Calculated properties

a-HfO₂ (6.7 OH/nm²), MoCl5 adsorbed on a full inhibitor layer of ethanol (bound by EtOH + OH* → C2H5O* + H2O; 5.9 per nm²), less one molecule per cell,, 1.19 nm² cell | transition-state theory on rev-vdW-DF2//r2SCAN+rVV10 (remark: not checked against measurements; its electronic state is in doubt; one patch of a glass that a learned potential made; the adsorbed precursor has a lower state, perhaps behind a barrier; with estimated vibrations) | Arrhenius E_des for intact molecular desorption at 400 °C 0.47 eV | log10[k_des,mol (s⁻¹)] at 250 °C 12.0 | log10[k_des,mol (s⁻¹)] at 400 °C 13.0
methylated amorphous SiO₂ with 2.8 × 10¹⁴ Si-CH₃/cm² and 1.4 × 10¹⁴ OH/cm² (SiOCH model), (ethylcyclopentadienyl)(pyrrolyl)ruthenium adsorbed on a full inhibitor layer of acetic acid (bound by AcOH + OH* → C2H3O2* + H2O; 0.7 per nm²), 1.45 nm² cell | transition-state theory on r2SCAN+rVV10 (remark: not checked against measurements; one patch of a glass that a learned potential made; the slab may have a lower form; with estimated vibrations) | Arrhenius E_des for intact molecular desorption at 250 °C 0.54 eV | log10 of the pre-exponential factor for molecular desorption in s⁻¹ at 250 °C 18.0 | log10[k_des,mol (s⁻¹)] at 150 °C 11.5 | log10[k_des,mol (s⁻¹)] at 250 °C 12.7
amorphous Si3N4 with 4.3 NH2 and 4.3 NH per nm², RuO4 adsorbed on a full inhibitor layer of hexafluoroacetylacetone (enol) (bound by Hhfac + NH2* → C5HO2F6* + NH3; 1.7 per nm²), 1.16 nm² cell | transition-state theory on HSE06-D3(BJ)//r2SCAN+rVV10 (remark: not checked against measurements; one patch of a glass that a learned potential made; the slab has a lower form; with estimated vibrations) | Arrhenius E_des for intact molecular desorption at 250 °C 0.25 eV | log10[k_des,mol (s⁻¹)] at 150 °C 12.4 | log10[k_des,mol (s⁻¹)] at 250 °C 13.0
W(110) (clean surface), bis(ethylcyclopentadienyl)ruthenium adsorbed on a full inhibitor layer of 3-hexyne (bound by hexyne → C6H9* + ½ H2; 3.4 per nm²), 1.48 nm² cell | transition-state theory on r2SCAN+rVV10 (remark: not checked against measurements; with estimated vibrations) | Arrhenius E_des for intact molecular desorption at 250 °C 0.64 eV | log10 of the pre-exponential factor for molecular desorption in s⁻¹ at 250 °C 18.2 | log10[k_des,mol (s⁻¹)] at 150 °C 10.6 | log10[k_des,mol (s⁻¹)] at 250 °C 12.1 | log10[k_des,mol (s⁻¹)] at 350 °C 13.0